Calculated properties

OsAl (space group Pm-3m), Cl on Al's site by PBEsol (remark: not checked against measurements) -> ΔE$_{f}$ relative to the most stable Cl site (Os-rich limit set by E$_{f}$ = 0 for a native defect) 0.00 eV, ΔE$_{f}$ relative to the most stable Cl site (Al-rich limit set by E$_{f}$ = 0 for a native defect) 1.82 eV, formation energy relative to the most stable Cl site, at the midpoint of the chemical potential range 0.75 eV
peroxo species hosting self-trapped holes (charge state +2) in the amorphous phase of InGaZnO$_{4}$, on atoms up to a few Å from a valence-band-edge O atom initially bound to Zn at 1.87 and 1.90 Å and to In at 2.06 Å by HSE06 (relaxed in HSE06) (remark: a learned potential made the glass; not checked against measurements, and a related check on crystals missed; one site in one model) -> trap depth E$_{c}$ − E$_{t}$ (2+/0) 1.95 eV, trap level E$_{t}$ − E$_{v}$ (2+/0) 0.68 eV
CpH adsorbed on Si-terminated HfSi(210) (axes b < c < a) by optB88-vdW//rev-vdW-DF2 (remark: the same calculation in rev-vdW-DF2 missed its lab check) -> adsorption energy ΔE$_{ads}$ (exothermic negative) -1.12 eV, formation energy ΔE$_{f}$ with respect to gaseous CH$_{4}$ and H$_{2}$ 4.85 eV
reaction Al(acac)(CH3)* → Al(CH3)* + acac* on Al-terminated θ-CuAl2(001), acac: acetylacetonate by harmonic transition-state theory on r2SCAN+rVV10//rev-vdW-DF2 (remark: the same calculation in rev-vdW-DF2 missed its lab check on barriers; the surface itself rearranges) -> log10(k$_{f}$/s⁻¹) at 200 °C -0.2, log10(k$_{f}$/s⁻¹) at 300 °C 2.2, log10(k$_{f}$/s⁻¹) at 400 °C 3.8, log10(k$_{rev}$/s⁻¹) at 300 °C, per site at unit coverages 5.6
an isolated pair of neutral Ne and Zn atoms, lowest electronic state found, relative to the separate atoms by scalar-relativistic CCSD(T) (remark: not checked against measurements) -> energy relative to the separated atoms at R = 1.6 Å 3.551 eV, energy relative to the separated atoms at R = 1.8 Å 1.840 eV, energy relative to the separated atoms at R = 2 Å 1.017 eV, energy relative to the separated atoms at R = 2.2 Å 0.575 eV, energy relative to the separated atoms at R = 2.4 Å 0.325 eV, energy relative to the separated atoms at R = 2.6 Å 0.180 eV
methylated a-SiO$_{2}$ representing SiOCH, with surface densities of 2.8 nm⁻² for Si-CH$_{3}$ and 1.4 nm⁻² for OH, reaction O-[C6H15Si]* + Ru(EtCp)2 → O-Ru(EtCp)* + [C6H15Si]EtCp (Ru(EtCp)2 = bis(ethylcyclopentadienyl)ruthenium) at a full inhibitor layer of butyl(dimethylamino)dimethylsilane (bound by SiMe2(nBu)(NMe2) + H* → SiC6H15* + C2H7N; 0.7 per nm²), slab cell with a surface area of 1.45 nm² by ωB97M-V//r2SCAN+rVV10 (remark: not checked against measurements; a higher saddle may lie on the way; from a constrained structure, not a true saddle; one patch of a glass that a learned potential made; the slab may have a lower form) -> E$_{TS}$ − E(separated reactants) 3.13 eV, activation barrier relative to the adsorbed state 3.93 eV
gas-phase dissociative electron attachment e⁻ + AsMe → As⁻ + CH3 by PBE0-D3(BJ)//ωB97X-D3(BJ) (remark: not checked against measurements) -> thermodynamic threshold (T = 0 K) 1.63 eV
H-capped silicon (100)-(2×1) surface, one H on each atom of the dimers, reaction Si2H6 → SiH2(SiH3)* + H* (opening one of the surface's Si-Si bonds), cell footprint 1.18 nm², gas pressure set to 10 Pa by transition-state theory on ωB97M-V//r2SCAN+rVV10 (remark: r2SCAN+rVV10 missed its lab check on sticking probabilities; with estimated vibrations) -> log10 of the site-normalized net reaction rate in s⁻¹ at 150 °C, with competing channels neglected -22.1, log10 of the site-normalized net reaction rate in s⁻¹ at 250 °C, with competing channels neglected -17.6, log10 of the site-normalized net reaction rate in s⁻¹ at 350 °C, with competing channels neglected -14.5, log10 of the site-normalized net reaction rate in s⁻¹ at 450 °C, with competing channels neglected -12.3
amorphous indium gallium zinc oxide with an atomic ratio of In:Ga:Zn = 2:1:1, Ga atom (neighbours O at 1.84, 1.86 and 1.95 Å; nearest metal Zn at 2.83 Å; 1.81 Å from the defect) with the most spin in its sphere at an O vacancy (charge +1; the missing O was bonded to 1 Ga and 2 Zn; nearest metals Ga at 1.8 Å, Zn at 2.0 Å, Zn at 2.8 Å, Zn at 3.0 Å and Zn at 3.3 Å) by r2SCAN (remark: not checked against measurements; a learned potential made the glass; this method's Ga and In couplings were 30 to 70% too small in two measured radicals; the isotropic part lacks core polarization; this form is never the stable one in HSE06) -> isotropic component of the ⁶⁹Ga hyperfine coupling tensor 2224 MHz, gallium-69 principal hyperfine value of least magnitude 2147 MHz, ⁶⁹Ga hyperfine tensor eigenvalue of second-largest magnitude 2149 MHz, principal ⁶⁹Ga HFCC (largest in magnitude) 2376 MHz
reaction Rh(Me-amd)(CO)2* → Rh(CO)2* + Me-amd* on Si-terminated MnP-type RhSi(011) (axes b < a < c), Me-amd: N,N'-dimethylacetamidinate by r2SCAN+rVV10//rev-vdW-DF2 (remark: this method puts whole depositions too far uphill) -> ΔE of reaction with adsorbates at infinite separation -0.72 eV
CC(O)CHC(CF$_{3}$)O* fragmentation step giving CHC(CF$_{3}$)O* + CCO* on an Ru(0001) slab by r2SCAN+rVV10//rev-vdW-DF2 (remark: the same calculation in rev-vdW-DF2 missed its lab check) -> energy barrier for the surface reaction from the adsorbed initial state 0.70 eV
Al3Sc, open step along [11-2] on the (111) surface, L12 structure, unreconstructed, one layer high, from the vicinal (243) surface with terraces 8.6 Å wide, second lowest-energy edge termination in PBEsol at midway chemical potentials, whose least coordinated atom is Al with 6 neighbours, with 0.33 fewer Sc atoms per period than the crystal and its terraces would have, mean over the Al atoms with 9 neighbours within 3.46 Å by PBEsol -> outward relaxation perpendicular to the vicinal surface relative to the bulk-terminated position 0.16 Å, mean bond strain with respect to the bulk crystal 1.0 %
gaseous ZrF4(OMe2), name: (dimethyl ether)tetrafluorozirconium by binary-encounter-Bethe (BEB) theory on Hartree-Fock orbitals with an ωB97M-V threshold (remark: not checked against measurements; Hartree-Fock's electronic state may differ from DFT's) -> total cross section for ionization by electron impact at 100 eV 13.3 Å², total cross section for ionization by electron impact at 200 eV 11.9 Å², total cross section for ionization by electron impact at 500 eV 7.71 Å², total cross section for ionization by electron impact at 1000 eV 4.87 Å²
SiMe3(NMe2) adsorbed on bare Ge(100), with buckled dimers (p(2×2)), 0.78 intact molecules per nm² by RPBE-D3//r2SCAN+rVV10 (remark: the same calculation in r2SCAN+rVV10 missed its lab check) -> adsorbate binding energy E$_{b}$ (more negative = stronger binding) -1.02 eV
a 5-layer stack of BN in Ab Bc Ab Ba Cb stacking, sites lettered from the bottom, anions in capitals by r2SCAN+rVV10 (remark: not checked against measurements) -> CBM at M vs. vacuum (top surface) -1.342 eV, CBM weight on layer 1 from the bottom 3 %, CBM weight on layer 2 from the bottom 27 %, CBM weight on layer 3 from the bottom 36 %, CBM weight on layer 4 from the bottom 26 %, CBM weight on layer 5 from the bottom 7 %
complex formation equilibrium NH$_{2}$OH + [Co(NH$_{2}$OH)(H$_{2}$O)$_{5}$]²⁺ ⇌ [Co(NH$_{2}$OH)$_{2}$(H$_{2}$O)$_{4}$]²⁺ + H$_{2}$O in aqueous medium, ligand, in any protonation state: hydroxylamine by LC-ωPBE-D3(BJ)/SMD//B3LYP-D4 with no outer waters (remark: the same calculation in ωB97M-V/SMD missed its lab check; the method's mean absolute error on like measurements is 8.8 log units) -> decadic logarithm of the complexation constant at 25 °C 4.3